{"formula": "NiAs-type MgTe", "case": "substitutional Bi impurity at the Mg site, 1 in 24", "xc": "HSE", "theoretical largest eigenvalue gap in the neighborhood of the Fermi level [eV]": 1.690, "theoretical E_LUMO − E_HOMO [eV]": 0.000, "lab value": "undoped MgTe (phase not stated): band gap = 3.6 eV"}
{"formula": "BSF", "sg": "Amm2", "case": "neutral S interstitial, 24-atom cell", "xc": "rVV10", "theoretical largest eigenvalue gap in the neighborhood of the Fermi level [eV]": 1.996, "theoretical E_LUMO − E_HOMO [eV]": 1.996}
{"formula": "cotunnite HfO2", "sg": "Pnma", "case": "P substituting for O (3-fold site), 1 in 16", "xc": "DD-PBE0", "theoretical largest eigenvalue gap in the neighborhood of the Fermi level [eV]": 1.857, "theoretical E_LUMO − E_HOMO [eV]": 1.857, "total spin magnetic moment of the cell [μ_B]": 1, "maximum atom-resolved spin moment [μ_B]": 0.439, "lab value": "undoped HfO2 (phase not stated): band gap = 5.8 eV (approximate value)"}
{"formula": "TiPdPb", "sg": "F-43m", "xc": "DD-r2SCANH", "theoretical largest eigenvalue gap in the neighborhood of the Fermi level [eV]": 0.574, "theoretical E_LUMO − E_HOMO [eV]": 0.574}